Calculated properties

r2SCAN predicts that Ag3Sc (P4/nmm) has a density of states within about 0.2 eV of the Fermi level of 0.787 states/eV per atom. HSE06 predicts that MgCu2SiTe4 (Amm2) (on the lattice of MgCu2GeTe4) has a density of states within about 0.2 eV of the Fermi level of 0.101 states/eV per atom. BEEF-vdW predicts that Pt3Cu3Ga2 (Pmmm) has a density of states within about 0.2 eV of the Fermi level of 0.271 states/eV per atom. WC gives Ag2CuS2 (P21/c) (at 16 GPa) a density of states within about 0.2 eV of the Fermi level of 0.341 states/eV per atom. optB88-vdW gives Pd3Ca2O5 (Cmmm) (at 15 GPa) (remark: doubtful) a density of states within about 0.2 eV of the Fermi level of 0.469 states/eV per atom. revTPSS predicts that Hf4BP3 (Pm-3m) has a density of states within about 0.2 eV of the Fermi level of 0.328 states/eV per atom. WC gives SnAg4Sc (F-43m) a density of states within about 0.2 eV of the Fermi level of 0.672 states/eV per atom. PBEsol gives NiCo2TiSi5 (P3m1) (+1.6% uniaxial strain along [11-20]) a density of states within about 0.2 eV of the Fermi level of 0.413 states/eV per atom, an energy relative to the unstrained cell of 2.094 meV/atom and a uniaxial stress, positive in tension of 3.291 GPa. r2SCAN+SOC predicts that Hf3B2N (P-3m1) (-1.2% uniaxial strain along [0001]) has a density of states within about 0.2 eV of the Fermi level of 0.249 states/eV per atom. r2SCAN predicts that Ru5Nb3Ti2 (P4/mmm) (at 2.5 GPa) has a density of states within about 0.2 eV of the Fermi level of 0.866 states/eV per atom. PBEsol gives MnNb2Zr (P4/mmm) (+1.5% uniaxial strain along [110]) a density of states within about 0.2 eV of the Fermi level of 0.963 states/eV per atom, a mean Fermi velocity of 3.657 10⁵ m/s, an energy relative to the unstrained cell of 0.273 meV/atom and a uniaxial stress, positive in tension of 0.600 GPa. LDA gives AuPtMo (Cmmm) (on the lattice of MoPdPt) a density of states within about 0.2 eV of the Fermi level of 0.696 states/eV per atom. r2SCAN+rVV10 predicts that Lu4NO3 (Pm-3m) (on the lattice of Sc4NO3) has a density of states within about 0.2 eV of the Fermi level of 0.230 states/eV per atom. HSE06 gives Al4BN4As (R3m) a density of states within about 0.2 eV of the Fermi level of 0.081 states/eV per atom. r2SCAN+rVV10 gives Pb5SiC4 (R3m) a density of states within about 0.2 eV of the Fermi level of 0.381 states/eV per atom. AM05 predicts that Co3Ge2S2 (R-3m) (+4.5% shear strain between [0001] and [1-100]) has a density of states within about 0.2 eV of the Fermi level of 0.692 states/eV per atom and a largest spin moment on one atom of 0.004 μB.